{"compound": "Bi4Ta2O11", "space_group": "P-1", "method": "r²SCAN+rVV10", "magnetization M [Bohr magnetons per atom]": 0.0}
{"compound": "CuGeAsTe", "space_group": "Pca21", "system": "temperature: 300", "method": "Boltzmann equation in r²SCAN", "remark": "without scattering by electrons", "lattice thermal conductivity (κ_xx + κ_yy + κ_zz)/3 at 300 K (r2SCAN, BTE) [W/m·K]": 7.08, "κ_lat along the lowest-conductivity axis (T = 300 K, BTE, r²SCAN) [W/m·K]": 6.69, "ratio of maximum to minimum directional lattice thermal conductivity at 300 K from the Boltzmann transport equation with the r2SCAN functional": 1.11}
{"compound": "TaW", "space_group": "Imma", "method": "r2SCAN meta-GGA", "magnetization M [Bohr magnetons per atom]": 0.0}
{"compound": "Mg2HgTe3", "space_group": "Imm2", "method": "HSEsol", "ε_s": 10}
{"compound": "La6MoO12", "space_group": "R-3", "method": "r2SCAN meta-GGA", "volume per atom [Å³ per atom]": 16}
{"compound": "ordered Hf0.5Zr1.5C", "space_group": "R-3m", "method": "r2SCAN meta-GGA", "signed spin polarisation of the current (majority +, minority −) [%]": 0.00, "smallest principal plasma frequency [eV]": 2.76, "ω_p (maximum over directions) [eV]": 3.07, "resistivity × mean free path (ρλ) [10⁻¹⁶ Ω m²]": 27.4, "product of bulk resistivity and mean free path along the most favourable axis [10⁻¹⁶ Ω m²]": 24.2, "ρ_0λ along the worst transport axis [10⁻¹⁶ Ω m²]": 29.3}
{"compound": "V2RuN", "space_group": "P63/mmc", "method": "anisotropic Eliashberg theory in r²SCAN", "superconducting transition temperature from anisotropic Eliashberg theory with the r2SCAN functional [K]": 2.0}
{"compound": "Lu2Sn2O7", "space_group": "Fd-3m", "method": "a fit to the RPA's screening (on r²SCAN's bands)", "screening wavenumber [Å⁻¹]": 1.45}